{"compound": "wurtzite GaN", "space_group": "P63mc", "system": "Al on Ga's site next to a vacancy of Ga, net spin 1 μB at charge -2 and 0 μB at charge -3", "method": "DFT-HSE06", "E(2−/3−) - E_VBM [eV]": 2.20, "E_CBM - E(2−/3−) [eV]": 1.01}
{"compound": "amorphous ternary oxide containing indium and gallium in a mole ratio of 1 to 2", "system": "O atom (bonded to 1 In and 2 Ga; 3.67 Å from the defect) at an O vacancy (charge +2; the missing O was bonded to 2 In and 1 Ga; nearest metals In at 2.1 Å, Ga at 2.2 Å, In at 2.5 Å, In at 2.9 Å and In at 3.1 Å)", "method": "LAK on r2SCAN geometries", "remark": "such values missed their lab check; a learned potential made the glass; includes a lasting rearrangement of the glass", "nuclear quadrupole coupling constant C_Q of ¹⁷O [MHz]": 6.89}